Simulation summary

compound, symmetry, method, remark, energy of mixing from Cd3HgSeTe3 and Cd3HgSTe3 in the R3m structure [meV/atom]
Cd6Hg2SeSTe6, "R3m, rhombohedral", PBEsol+D3(BJ), doubtful: it includes the strain energy of another functional's geometry, 0.711